With ωB97M-V//r2SCAN+rVV10, we obtain for the ligand transfer F* + SiHCl(CH3)2 → H* + SiFCl(CH3)2, which hands H to a top Mg atom (originally bonded to 5 F) on MgF$_2$(110) slab (1.58 nm² cell) (remark: not checked against measurements) an adsorption energy before reaction (negative if bound) of -0.99 eV and a reaction energy (from the separated reactants to the adsorbed products, before desorption) of 0.54 eV. With RPBE//r2SCAN+rVV10, we obtain for the etch step (*Ge)(*GeH)2Ge(OH) + H2O(g) → (*GeH)2Ge(OH)2 + *GeH (H2O breaking the Ge-Ge back bond) on Ge(110):H (1 H per top Ge) (1.36 nm² cell) (remark: not checked against measurements) an adsorption energy before reaction (negative if bound) of -0.11 eV and a reaction energy (from the separated reactants to the product) of 0.54 eV. Calculations on the ligand transfer F* + HBr → Br* + HF, which hands Br to a top Si atom (originally bonded to 3 O and 1 F) on α-cristobalite SiO$_2$(101) with an F coverage of 4.9 nm⁻² (1.63 nm² cell) with r2SCAN+rVV10 (remark: not checked against measurements) yield an adsorption energy before reaction (negative if bound) of -0.23 eV, a reaction energy (from the separated reactants to the separated products) of 0.61 eV, a reaction energy (from the separated reactants to the adsorbed products, before desorption) of 0.38 eV and a desorption energy of the gaseous product of 0.23 eV. With r2SCAN+rVV10, we obtain for the reaction GaCH3(g) + H* → GaH(CH3)* (insertion in a surface bond) at a surface Ge atom next to Ge on Si(001)-2×1 with H termination (2.36 nm² cell) (remark: not checked against measurements) an adsorption energy before reaction (negative if bound) of -0.68 eV and a reaction energy (from the separated reactants to the product) of -1.55 eV. Calculations on the reaction GaCl3(g) → GaCl2* + Cl* (dissociative adsorption; GaCl2 goes to the In atom and Cl to the N atom) at two bonded surface atoms (bare In and bare N) on clean (11-20)-oriented InN surface (1.40 nm² cell) with rev-vdW-DF2//r2SCAN+rVV10 (remark: not checked against measurements) yield an adsorption energy before reaction (negative if bound) of -3.11 eV. With HSE06-D3(BJ)//r2SCAN+rVV10, we obtain for the etch step F2(g) → F (on 1 O) + F (on 2 Zn) (F2 breaking its F-F bond) on amorphous InGaZnO$_4$ with no adsorbates or capping groups (1.16 nm² cell) (remark: not checked against measurements; one patch of a glass that a learned potential made) an adsorption energy before reaction (negative if bound) of -0.04 eV. Calculations on the reaction TiCl4 → TiCl3* + Cl* (dissociative adsorption) on clean (100) surface of MgO (1.41 nm² cell) with ωB97M-V//r2SCAN+rVV10 (remark: not checked against measurements) yield an adsorption energy before reaction (negative if bound) of -2.41 eV and a reaction energy (from the separated reactants to the product, at the best site found) of -0.54 eV. With rev-vdW-DF2//r2SCAN+rVV10, we obtain for the reaction Si-H* + BCl3 → Si-Cl* + BHCl2 (ligand's swap with surface hydrogen) on 2×1-reconstructed Si(100) surface with each dimer atom capped by a single hydrogen atom (1.18 nm² cell) (remark: not checked against measurements) an adsorption energy before reaction (negative if bound) of -0.29 eV, a reaction energy (from the separated reactants to the separated products) of -0.23 eV, a reaction energy (from the separated reactants to the adsorbed products, before desorption) of -0.34 eV and a desorption energy of the gaseous product of 0.11 eV. With ωB97M-V//r2SCAN+rVV10, we obtain for the ligand transfer O* + Htfac → O-H* + tfac* (tfac = trifluoroacetylacetonate), which hands tfac to a top Ga atom (originally bonded to 3 O) on bare (010) surface of β-Ga$_2$O$_3$ (1.37 nm² cell) (remark: not checked against measurements; the surface is metastable, as it has a lower form) an adsorption energy before reaction (negative if bound) of -1.77 eV, a reaction energy (from the separated reactants to the product) of -3.24 eV and a reaction energy (from the separated reactants to the product, in the surface's lowest form found) of -3.76 eV. With rev-vdW-DF2//r2SCAN+rVV10, we obtain for the ligand transfer F* + SiBr4 → Br* + SiFBr3, which hands Br to a top Al atom (originally bonded to 3 O and 3 F) on fluorinated α-Al2O3(0001), with 15.3 F per nm² (1.37 nm² cell) (remark: not checked against measurements) an adsorption energy before reaction (negative if bound) of -0.31 eV and a reaction energy (from the separated reactants to the separated products, in the surface's lowest form found) of 0.92 eV. With HSE06-D3(BJ)//r2SCAN+rVV10, we obtain for the reaction MeOH → OMe* + H* (dissociative adsorption) on bare monoclinic HfO2(-111) (1.31 nm² cell) (remark: not checked against measurements) an adsorption energy before reaction (negative if bound) of -1.48 eV and a reaction energy (from the separated reactants to the product) of -1.52 eV. Calculations on the reaction GeH4(g) + NH2* → NH(GeH3)* + H2(g) (exchange with a surface group; the two bonds swap partners) at a surface Ga atom on otherwise H-covered GaN(0001) (H on three top atoms in four, a neighbouring Ga bears H, 1.05 nm² cell) with ωB97M-V//r2SCAN+rVV10 (remark: not checked against measurements; the surface rearranged as it relaxed) yield an adsorption energy before reaction (negative if bound) of -0.63 eV, a reaction energy (from the separated reactants to the separated products) of -0.01 eV, a reaction energy (from the separated reactants to the adsorbed products, before desorption) of -0.27 eV and a desorption energy of the gaseous product of 0.27 eV. Calculations on the reaction Cu(acac)2 → Cu(acac)* + acac* (dissociative adsorption) on bare Ir(111) surface (1.02 nm² cell) with rev-vdW-DF2//r2SCAN+rVV10 (remark: not checked against measurements; a bond of the adsorbed molecule has already changed) yield an adsorption energy before reaction (negative if bound) of -2.64 eV. Calculations on the ligand transfer F* + TiCl4 → Cl* + TiFCl3, which hands Cl to a top Zr atom (originally bonded to 5 F and 3 O; already with 2 Cl in place of as many F) on fluorine-terminated m-ZrO$_2$(-111) with a F surface density of 18.0 nm⁻² (1.33 nm² cell) with RPBE//r2SCAN+rVV10 (remark: not checked against measurements; other bonds change too; the starting surface has a lower form; the surface is metastable, as it has a lower form) yield an adsorption energy before reaction (negative if bound) of 0.71 eV. Calculations on the reaction Ti(NMe2)4 → Ti(NMe2)3* + NMe2* (dissociative adsorption) on bare Cu(110) (1.08 nm² cell) with r2SCAN+rVV10 (remark: not checked against measurements) yield an adsorption energy before reaction (negative if bound) of -2.35 eV, a reaction energy (from the separated reactants to the product) of -2.28 eV and a reaction energy (from the separated reactants to the product, at the best site found) of -2.76 eV. With RPBE//r2SCAN+rVV10, we obtain for the ligand transfer F* + Ti(NMe2)4 → NMe2* + TiF(NMe2)3, which hands NMe2 to a top Hf atom (originally bonded to 6 F) on HfF4(100) (1.52 nm² cell) (remark: not checked against measurements) an adsorption energy before reaction (negative if bound) of 0.49 eV, a reaction energy (from the separated reactants to the separated products) of -0.27 eV, a reaction energy (from the separated reactants to the adsorbed products, before desorption) of 0.36 eV and a desorption energy of the gaseous product of -0.63 eV. Calculations on the reaction InCH3(g) + NH2* → NH(InH(CH3))* (insertion in a surface bond) at a surface Al atom on otherwise H-covered AlN(0001) (H on three top atoms in four, a neighbouring Al bears H, 1.00 nm² cell) with HSE06-D3(BJ)//r2SCAN+rVV10 (remark: not checked against measurements; the surface rearranged as it relaxed) yield an adsorption energy before reaction (negative if bound) of -2.68 eV and a reaction energy (from the separated reactants to the product) of -1.51 eV. Calculations on the reaction N-Si(SiCl3)Cl2* + N2H4 → N-Si(SiCl3)Cl(NHNH2)* + HCl (co-reactant's ligand exchange; following N-H* + Si2Cl6 → N-Si(SiCl3)Cl2* + HCl; the grafted Si is bonded to one NH of the surface; SiCl3 = trichlorosilyl) on β-Si$_3$N$_4$(0001) bearing 6.0 NH$_2$ groups and 6.0 NH groups per nm² (1.50 nm² cell) with ωB97M-V//r2SCAN+rVV10 (remark: not checked against measurements) yield an adsorption energy before reaction (negative if bound) of -0.76 eV, a reaction energy (from the separated reactants to the separated products) of 0.31 eV, a reaction energy (from the separated reactants to the separated products, at the best site found) of 0.12 eV, a reaction energy (from the separated reactants to the adsorbed products, before desorption) of -0.59 eV and a desorption energy of the gaseous product of 0.90 eV. Calculations on the reaction H2O(g) → OH* + H* (dissociative adsorption; OH goes to the Al atom and H to the Sb atom) at two bonded surface atoms (bare Al and bare Sb) on clean AlSb(110) (1.61 nm² cell) with HSE06-D3(BJ)//r2SCAN+rVV10 (remark: not checked against measurements) yield an adsorption energy before reaction (negative if bound) of -1.19 eV and a reaction energy (from the separated reactants to the product) of -0.83 eV. Calculations on the reaction H(g) + Cl* → HCl(g) (abstraction by a radical) at a surface Si atom on otherwise H-covered 4H-SiC(0001) (a neighbouring Si bears H, 0.98 nm² cell) with ωB97M-V//r2SCAN+rVV10 with a CCSD(T) cluster correction (remark: not checked against measurements) yield an adsorption energy before reaction (negative if bound) of -0.01 eV, a reaction energy (from the separated reactants to the separated products) of 0.37 eV, a reaction energy (from the separated reactants to the adsorbed products, before desorption) of 0.23 eV and a desorption energy of the gaseous product of 0.14 eV. Calculations on the reaction O-H* + AlMe3 → O-AlMe2* + CH4 (first ligand exchange) on hydroxylated wurtzite ZnO(10-10) with 3.0 singly coordinated (terminal) OH, 3.0 bridging OH and 3.0 H$_2$O per nm² (1.34 nm² cell) with RPBE//r2SCAN+rVV10 (remark: not checked against measurements) yield an adsorption energy before reaction (negative if bound) of -0.34 eV, a reaction energy (from the separated reactants to the separated products) of -2.36 eV, a reaction energy (from the separated reactants to the adsorbed products, before desorption) of -2.17 eV and a desorption energy of the gaseous product of -0.19 eV. Calculations on the ligand transfer Cl* + BBr3 → Br* + BClBr2, which hands Br to a top Cu atom (originally bonded to 3 Cl) on CuCl(110) (1.60 nm² cell) with RPBE//r2SCAN+rVV10 (remark: not checked against measurements; the whole slab distorted, so it may not be the real surface) yield an adsorption energy before reaction (negative if bound) of 0.41 eV, a reaction energy (from the separated reactants to the adsorbed products, before desorption) of 0.84 eV and a reaction energy (from the separated reactants to the separated products, in the surface's lowest form found) of -0.32 eV. Calculations on the reaction PH3(g) + CH3* → PH2* + CH4(g) (exchange with a surface group; the molecule's H atom bonds to the surface group's C atom, and the rest of the molecule stays on the surface) at a surface In atom at the trench's edge on otherwise clean (001) surface of InAs in the β2(2×4) structure (a neighbouring As bears H, 2.96 nm² cell) with HSE06-D3(BJ)//r2SCAN+rVV10 (remark: not checked against measurements) yield an adsorption energy before reaction (negative if bound) of -0.85 eV, a reaction energy (from the separated reactants to the separated products) of -0.57 eV, a reaction energy (from the separated reactants to the separated products, at the best site found) of -1.00 eV, a reaction energy (from the separated reactants to the adsorbed products, before desorption) of -0.87 eV and a desorption energy of the gaseous product of 0.31 eV.